harmonic transition-state theory on rev-vdW-DF2 predicts that CHOH* → CH* + OH* on Si-terminated tetragonal MoSi2(112) (remark: this method missed its lab check on barriers; the surface itself rearranges) has a log10 of the forward rate constant in s⁻¹ (200 °C) of 6.6, a log10 of the forward rate constant in s⁻¹ (300 °C) of 7.7, a log10 of the forward rate constant in s⁻¹ (400 °C) of 8.5 and a log10 of the backward rate constant in s⁻¹ (300 °C, per site at unit coverages) of -9.5. scalar-relativistic r2SCAN predicts that an isolated pair of neutral In and Te atoms (lowest electronic state found, positive if the Te end is positive) has a dipole moment (0.35 Å apart) of -0.69 D, a dipole moment (0.4 Å apart) of -0.83 D, a dipole moment (0.45 Å apart) of -0.86 D, a dipole moment (0.5 Å apart) of -0.67 D, a dipole moment (0.6 Å apart) of -1.03 D and a dipole moment (0.7 Å apart) of 1.20 D. r2SCAN+rVV10 predicts that a full inhibitor layer of phenylphosphonic acid (bound by PhPO3H2 → PC6H6O3* + ½ H2) on clean Mo(110) (supercell area 1.54 nm², surface density 2.0 molecules per nm²) has a diameter of the widest opening once the most weakly held molecule is removed of 6.9 Å, a fraction of the surface covered by the molecules' van der Waals spheres of 0.89, a diameter of the widest opening of 1.1 Å and a mean height of the molecules' top atoms above the surface of 4.6 Å. r2SCAN with HSE06 band edges + a polaron self-interaction correction predicts that a Gd-for-Zr substitution in zircon-type ZrSiO4 (remark: this method missed its lab check on levels) has a zero phonon line (electron capture at charge 0) of 5.65 eV, a relaxation energy (electron capture at charge 0) of 1.02 eV, a mean phonon energy (electron capture at charge 0) of 75 meV, a lower bound on the Huang Rhys factor (electron capture at charge 0) of 13.7, a classical barrier to nonradiative capture (electron capture at charge 0) of 5.22 eV and an emission width at 300 K (electron capture at charge 0) of 0.69 eV. transition-state theory on PBE0-D3(BJ) gives the gas-phase reaction Mo(NtBu)2H(NMe2) → Mo(NtBu)2 + HNMe2 (remark: not checked against measurements; the saddle lies below the separated products; a ground state's spin is unsure; the products need a change of spin) a log10 of the high-pressure rate constant in s⁻¹ (200 °C) of -10.1, a log10 of the high-pressure rate constant in s⁻¹ (300 °C) of -4.9 and a log10 of the high-pressure rate constant in s⁻¹ (400 °C) of -1.3. rev-vdW-DF2 predicts that the elementary step Ir(CH2CHCH2)(CO)2* → Ir(CH2CHCH2)(CO)* + CO* on IrAl(110) with mixed Al/Ir termination has a Ir-C distance in the transition state (breaking bond) of 2.84 Å, a magnitude of the transition state's imaginary frequency (rigid slab) of 41 cm-1, a net Bader charge on the adsorbate in the transition state of -0.74 e and a zero-point correction to the forward barrier of -0.01 eV. RPBE + a Boltzmann size-effect model gives D022 NbAl3 (space group I4/mmm, #139) (TiAl3 prototype, tI8, grain-boundary-free, fully diffuse surfaces, orientationally averaged) (remark: not checked against measurements; its bulk resistivity comes from a calculation that missed its lab check) a thin-film resistivity at 295 K (5 nm thick) of 98.4 μΩ cm, a thin-film resistivity at 295 K (10 nm thick) of 66.0 μΩ cm, a thin-film resistivity at 295 K (20 nm thick) of 47.3 μΩ cm and a thin-film resistivity at 295 K (50 nm thick) of 34.5 μΩ cm. optB88-vdW//rev-vdW-DF2 gives the reaction Ru(dmbd)(CO)2* → Ru(dmbd)(CO)* + CO* on Ru(0001) (dmbd: 2,3-dimethylbutadiene) (remark: this method puts whole depositions too far uphill) a reaction energy (each species adsorbed separately) of -0.12 eV.